Calculated properties

When gadolinium substituting for aluminum at the 180-degree domain wall on (10-10) in wurtzite AlN (inversion boundary IDB* with zigzag structure, defect with q = 0, periodic wall area 93 Å² per defect, wall moved without bending) is calculated with PBEsol on r2SCAN+rVV10 geometries (remark: not checked against measurements), the energy barrier for the DW to step through the point defect, easy direction of motion is 3.025 eV, the barrier to the wall stepping through the defect in the less favourable direction is 3.131 eV, the ΔE_barrier for the DW to pass the defect, overall, easier direction is 3.105 eV, the highest overall energy barrier for domain-wall motion past the defect in the harder direction is 3.132 eV and the domain-wall motion barrier without the defect, for the same wall area is 2.868 eV.

When a vacancy on the O sublattice at the 180° ferroelectric domain wall on (010) in polar orthorhombic (Pca2₁) Hf0.5Zr0.5O2 (for a defect in the +2 charge state on the 3-fold oxygen site at (0.25, 0.75, 0.25) of the nonpolar parent cell, one per 53 Å² of wall, cation layers alternating along c, tetragonal distortion inverted, polar layers in registry, Pbca-like wall advancing as O moves through the cation plane) is calculated with PBEsol on r2SCAN+rVV10 geometries (remark: not checked against measurements; uncorrected for its images' field, which can attract the wall), the energy barrier for the DW to step through the point defect, easy direction of motion is 0.900 eV, the barrier to the wall stepping through the defect in the less favourable direction is 1.017 eV, the ΔE_barrier for the DW to pass the defect, overall, easier direction is 1.054 eV and the highest overall energy barrier for domain-wall motion past the defect in the harder direction is 1.055 eV.

When N in place of O at the 180° domain wall on (010) in polar orthorhombic (Pca21) HfO2 (with the tetragonal pattern reversed and the polar layers in register, which is locally Pbca, at +1% biaxial strain across the polar axis, charge -1, defect at (0.25, 0.75, 0.25) of the non-polar parent's cell, 3-fold O site, one defect per 53 Å² of wall, wall moving with oxygen crossing the cation plane) is calculated with PBEsol on r2SCAN+rVV10 geometries (remark: not checked against measurements; uncorrected for its images' field, which can attract the wall), the energy barrier for the DW to step through the point defect, easy direction of motion is 0.826 eV, the barrier to the wall stepping through the defect in the less favourable direction is 0.880 eV, the ΔE_barrier for the DW to pass the defect, overall, easier direction is 0.897 eV and the highest overall energy barrier for domain-wall motion past the defect in the harder direction is 0.932 eV.

When O in place of N at the 180° domain wall on (10-10) in wurtzite AlN (the zigzag inversion boundary IDB*, at +2% biaxial strain across the polar axis, charge +1, one defect per 93 Å² of wall, wall moving held flat) is calculated with HSE06 on r2SCAN+rVV10 geometries (remark: not checked against measurements; uncorrected for its images' field, which can attract the wall), the energy barrier for the DW to step through the point defect, easy direction of motion is 2.332 eV, the barrier to the wall stepping through the defect in the less favourable direction is 2.514 eV, the ΔE_barrier for the DW to pass the defect, overall, easier direction is 2.615 eV and the highest overall energy barrier for domain-wall motion past the defect in the harder direction is 2.628 eV.

When tin substituting for titanium at the 180-degree domain wall on (100) in tetragonal PbTiO3 (strained to match SrTiO3 in a and b, defect carrying charge 0 at (0.5, 0.5, 0.5) in units of the non-polar parent's lattice vectors, sheet density of one defect per 65 Å² of wall, wall translated with a flat profile) is calculated with r2SCAN+rVV10 (remark: not checked against measurements), the energy barrier for the DW to step through the point defect, easy direction of motion is 0.190 eV, the barrier to the wall stepping through the defect in the less favourable direction is 0.191 eV, the ΔE_barrier for the DW to pass the defect, overall, easier direction is 0.432 eV, the highest overall energy barrier for domain-wall motion past the defect in the harder direction is 0.433 eV and the domain-wall motion barrier without the defect, for the same wall area is 0.317 eV.

When Ge-for-Zr substitution at the (010)-plane 180° ferroelectric domain wall in o-phase (Pca2_1) ZrO2 (defect at (0, 0, 0) of the nonpolar prototype cell, charge state 0, one per 54 Å² of a Pbca-type wall that reverses the tetragonal pattern, keeps polar-layer registry and moves with O crossing the cation plane) is calculated with HSE06 on r2SCAN+rVV10 geometries (remark: not checked against measurements), the energy barrier for the DW to step through the point defect, easy direction of motion is 0.511 eV, the barrier to the wall stepping through the defect in the less favourable direction is 1.013 eV, the ΔE_barrier for the DW to pass the defect, overall, easier direction is 1.269 eV, the highest overall energy barrier for domain-wall motion past the defect in the harder direction is 1.269 eV and the domain-wall motion barrier without the defect, for the same wall area is 0.768 eV.

When La in place of Hf at the 180° domain wall on (010) in polar orthorhombic (Pca21) Hf0.5Zr0.5O2 (with the tetragonal pattern reversed and the polar layers in register, which is locally Pbca, cations ordered in planes that alternate along c, at +1% biaxial strain across the polar axis, charge -1, defect at (0, 0, 0) of the non-polar parent's cell, one defect per 53 Å² of wall, wall moving with oxygen crossing the cation plane) is calculated with PBEsol on r2SCAN+rVV10 geometries (remark: not checked against measurements; uncorrected for its images' field, which can attract the wall), the energy barrier for the DW to step through the point defect, easy direction of motion is 0.760 eV, the barrier to the wall stepping through the defect in the less favourable direction is 0.832 eV, the ΔE_barrier for the DW to pass the defect, overall, easier direction is 0.848 eV and the highest overall energy barrier for domain-wall motion past the defect in the harder direction is 0.928 eV.

When Hf in place of Ga at the 180° domain wall on (10-10) in wurtzite GaN (the zigzag inversion boundary IDB*, charge +1, one defect per 99 Å² of wall, wall moving held flat) is calculated with LDA on r2SCAN+rVV10 geometries (remark: not checked against measurements; uncorrected for its images' field, which can attract the wall), the energy barrier for the DW to step through the point defect, easy direction of motion is 3.022 eV, the barrier to the wall stepping through the defect in the less favourable direction is 3.037 eV, the ΔE_barrier for the DW to pass the defect, overall, easier direction is 3.540 eV and the highest overall energy barrier for domain-wall motion past the defect in the harder direction is 3.579 eV.

We ran r2SCAN+rVV10 on zirconium substituting for aluminum at the 180-degree domain wall on (10-10) in wurtzite AlN (inversion boundary IDB* with zigzag structure, defect with q = +1, periodic wall area 93 Å² per defect, wall moved without bending) (remark: not checked against measurements; uncorrected for its images' field, which can attract the wall) and found that its energy barrier for the DW to step through the point defect, easy direction of motion is 2.844 eV, its barrier to the wall stepping through the defect in the less favourable direction is 2.844 eV, its ΔE_barrier for the DW to pass the defect, overall, easier direction is 3.182 eV and its highest overall energy barrier for domain-wall motion past the defect in the harder direction is 3.188 eV.

We ran HSE06 on r2SCAN+rVV10 geometries on a vacancy on the O sublattice at the 180° ferroelectric domain wall on (010) in polar orthorhombic (Pca2₁) ZrO2 (tetragonal order reversed and polar layers in registry across the DW (local Pbca structure), defect charge +2, site (0.25, 0.25, 0.25) of the nonpolar reference cell, O site coordination 4, 1 defect/54 Å² of DW, DW propagation by O displacement across the cation plane) (remark: not checked against measurements; uncorrected for its images' field, which can attract the wall) and found that its energy barrier for the DW to step through the point defect, easy direction of motion is 1.229 eV, its barrier to the wall stepping through the defect in the less favourable direction is 1.316 eV, its ΔE_barrier for the DW to pass the defect, overall, easier direction is 1.398 eV and its highest overall energy barrier for domain-wall motion past the defect in the harder direction is 1.400 eV.

We ran PBEsol on r2SCAN+rVV10 geometries on magnesium substituting for aluminum at the 180-degree domain wall on (21-30) in wurtzite AlN (IDB* model, kink interval 2½ cells, step mechanism: kink motion, charge: -1, wall area per defect: 82 Å²) (remark: not checked against measurements; uncorrected for its images' field, which can attract the wall) and found that its energy barrier for the DW to step through the point defect, easy direction of motion is 0.833 eV, its barrier to the wall stepping through the defect in the less favourable direction is 0.841 eV, its ΔE_barrier for the DW to pass the defect, overall, easier direction is 1.042 eV and its highest overall energy barrier for domain-wall motion past the defect in the harder direction is 1.098 eV.

We ran HSE06 on r2SCAN+rVV10 geometries on Hi⁺ bonded to O at the 180° domain boundary on the (100) plane in polar Pca2₁ HfO2 (DW type: tetragonal pattern conserved with no polar-layer offset, charge: +1, defect position in nonpolar parent cell: (0.25, 0.75, 0.25), site: 3-fold O, DW area per defect: 51 Å², DW motion: O stays in its cation tetrahedron) (remark: not checked against measurements; the fixed cell favours places midway through a step; depends on the cell's width; a lower path may be missing; uncorrected for its images' field, which can attract the wall) and found that its energy barrier for the DW to step through the point defect, easy direction of motion is 0.598 eV, its barrier to the wall stepping through the defect in the less favourable direction is 0.705 eV, its ΔE_barrier for the DW to pass the defect, overall, easier direction is 0.703 eV and its highest overall energy barrier for domain-wall motion past the defect in the harder direction is 0.715 eV.

When Zr-for-Hf substitution at the (010)-plane 180° ferroelectric domain wall in o-phase (Pca2_1) HfO2 (with the tetragonal pattern reversed and the polar layers in register, which is locally Pbca, charge 0, defect at (0, 0, 0) of the non-polar parent's cell, one defect per 53 Å² of wall, wall moving with oxygen staying in its cation tetrahedron) is calculated with PBEsol on r2SCAN+rVV10 geometries (remark: not checked against measurements), the energy barrier for the DW to step through the point defect, easy direction of motion is 1.913 eV, the barrier to the wall stepping through the defect in the less favourable direction is 1.918 eV, the ΔE_barrier for the DW to pass the defect, overall, easier direction is 1.937 eV, the highest overall energy barrier for domain-wall motion past the defect in the harder direction is 1.937 eV and the domain-wall motion barrier without the defect, for the same wall area is 1.937 eV.

When Sr in place of Ba at the 180° domain wall on (100) in tetragonal BaTiO3 (with a and b clamped to SrTiO3, charge 0, defect at (0, 0, 0) of the non-polar parent's cell, one defect per 65 Å² of wall, wall moving held flat) is calculated with PBEsol on r2SCAN+rVV10 geometries (remark: not checked against measurements), the energy barrier for the DW to step through the point defect, easy direction of motion is 0.292 eV, the barrier to the wall stepping through the defect in the less favourable direction is 0.329 eV, the ΔE_barrier for the DW to pass the defect, overall, easier direction is 0.330 eV, the highest overall energy barrier for domain-wall motion past the defect in the harder direction is 0.330 eV and the domain-wall motion barrier without the defect, for the same wall area is 0.307 eV.

We ran PBEsol on r2SCAN+rVV10 geometries on arsenic substituting for nitrogen at the 180-degree domain wall on (21-30) in wurtzite GaN (IDB* model, kink interval 2½ cells, step mechanism: kink motion, charge: 0, wall area per defect: 87 Å²) (remark: not checked against measurements) and found that its energy barrier for the DW to step through the point defect, easy direction of motion is 0.849 eV, its barrier to the wall stepping through the defect in the less favourable direction is 0.859 eV, its ΔE_barrier for the DW to pass the defect, overall, easier direction is 1.218 eV, its highest overall energy barrier for domain-wall motion past the defect in the harder direction is 1.252 eV and its domain-wall motion barrier without the defect, for the same wall area is 1.095 eV.

When Cr in place of Al at the 180° domain wall on (11-20) in wurtzite AlN (the armchair inversion boundary, charge 0, one defect per 107 Å² of wall, wall moving held flat) is calculated with r2SCAN+rVV10 (remark: not checked against measurements), the energy barrier for the DW to step through the point defect, easy direction of motion is 1.845 eV, the barrier to the wall stepping through the defect in the less favourable direction is 1.845 eV, the ΔE_barrier for the DW to pass the defect, overall, easier direction is 2.271 eV, the highest overall energy barrier for domain-wall motion past the defect in the harder direction is 2.302 eV and the domain-wall motion barrier without the defect, for the same wall area is 2.042 eV.